formula; symmetry; system; theory; maximum host-atom displacement Δr_max [Å]
CoNi7; P-6m2, hexagonal; neutral C_i center, 24-site supercell; DFT (r2SCAN); 0.099
Zr3TiNb2N6; P1, triclinic; neutral O_i center, 24-site supercell; DFT (r2SCAN); 0.327
CdHg2S2Se; C2; neutral Cu interstitial, 24-atom cell; r2SCAN+D3(BJ); 0.628
La2ScZn; P4mm; neutral H interstitial, 32-atom cell; DFT (r2SCAN); 0.135
Ge7Si7C2; Cm; neutral Ge vacancy (site 3 of 7), 32-atom cell; DFT (r2SCAN); 1.996
La3PtSi3; P-1, triclinic; neutral Kr_i center, 28-site supercell; DFT (r2SCAN); 0.374
Ba2NH; R3m; neutral H interstitial, 28-atom cell; DFT (r2SCAN); 0.194
Ba3Mg4Au4; Immm, orthorhombic; neutral B_i center, 33-site supercell; DFT (r2SCAN); 0.592
In3PAsSb; P-4m2, tetragonal; neutral P_i center, 24-site supercell; DFT (r2SCAN); 1.175
Nb5Ge2Sb; I4/mcm; neutral H interstitial, 32-atom cell; DFT (r2SCAN); 0.039
Mg14MnGa; P-6m2, hexagonal; neutral N_i center, 48-site supercell; DFT (r2SCAN); 0.106
Ca3Pt2Ge3; P21/m, monoclinic; neutral Pt_i center, 32-site supercell; DFT (r2SCAN); 0.402
Pb5SnS5Te; P3m1, trigonal; neutral Li_i center, 36-site supercell; r2SCAN+rVV10; 0.209
Al7As5Sb2; I-4m2, tetragonal; neutral O_i center, 28-site supercell; DFT (r2SCAN); 0.823
Ba2Mg4Sn3Sb; P-4m2, tetragonal; neutral Ar_i center, 30-site supercell; DFT (r2SCAN); 0.929
Cu2GaAlO4; Pmma, orthorhombic; neutral F_i center, 32-site supercell; DFT (r2SCAN); 0.259